Calculated properties

r2SCAN predicts that a neutral Mn interstitial in Rb2Mn3Se4 in Ibam (36-atom cell) (remark: not the ground state) has a total spin moment m_s of the cell of 63 Bohr magnetons and a maximum site-projected spin moment of 4.500 Bohr magnetons.